First-principles data

Calculations on Ag4Hg2Sn2Se7S (space group No. 6) with B1WC (remark: doubtful: it includes the strain energy of another functional's geometry) yield an energy of mixing from Ag2HgSnSe4 and Ag2HgSnS4 in the Pmn21 structure of 1.382 meV/atom.